First-principles data

When Ho3CuGeS7 [P63] is calculated with Boltzmann equation in the hybrid HSE06, the share of the lattice thermal conductivity that is tunnelling between modes at 300 K by the Boltzmann equation in HSE06 is 11.01 %, the ratio of the best direction's lattice thermal conductivity to the worst's at 300 K by the Boltzmann equation in HSE06 is 1.18, the lattice thermal conductivity in its worst direction at 300 K by the Boltzmann equation in HSE06 is 1.71 W/(m K), the mean width of the phonons, as a share of their frequency, at 300 K by the Boltzmann equation in HSE06 is 2.01 % and the mean lattice thermal conductivity in HSE06 at 300 K is 1.81 W/(m K). When cubic Na6MgCl8 [Fm-3m, no. 225] is calculated with Boltzmann equation in the hybrid HSE06, the share of the lattice thermal conductivity that is tunnelling between modes at 300 K by the Boltzmann equation in HSE06 is 31.31 %, the ratio of the best direction's lattice thermal conductivity to the worst's at 300 K by the Boltzmann equation in HSE06 is 1.00, the lattice thermal conductivity in its worst direction at 300 K by the Boltzmann equation in HSE06 is 1.22 W/(m K), the mean width of the phonons, as a share of their frequency, at 300 K by the Boltzmann equation in HSE06 is 5.69 % and the mean lattice thermal conductivity in HSE06 at 300 K is 1.22 W/(m K). We ran Boltzmann equation in the hybrid HSE06 on cubic Mg3HgTe4 [P-43m, no. 215] and found that its share of the lattice thermal conductivity that is tunnelling between modes at 300 K by the Boltzmann equation in HSE06 is 2.89 %, its ratio of the best direction's lattice thermal conductivity to the worst's at 300 K by the Boltzmann equation in HSE06 is 1.00, its lattice thermal conductivity in its worst direction at 300 K by the Boltzmann equation in HSE06 is 3.01 W/(m K), its mean width of the phonons, as a share of their frequency, at 300 K by the Boltzmann equation in HSE06 is 1.60 % and its mean lattice thermal conductivity in HSE06 at 300 K is 3 W/(m K). We ran Boltzmann equation in the hybrid HSE06 on trigonal Li2BaMg(PO4)2 [P-3, no. 147] and found that its share of the lattice thermal conductivity that is tunnelling between modes at 300 K by the Boltzmann equation in HSE06 is 17.67 %, its ratio of the best direction's lattice thermal conductivity to the worst's at 300 K by the Boltzmann equation in HSE06 is 1.58, its lattice thermal conductivity in its worst direction at 300 K by the Boltzmann equation in HSE06 is 1.73 W/(m K), its mean width of the phonons, as a share of their frequency, at 300 K by the Boltzmann equation in HSE06 is 4.88 % and its mean lattice thermal conductivity in HSE06 at 300 K is 2.4 W/(m K).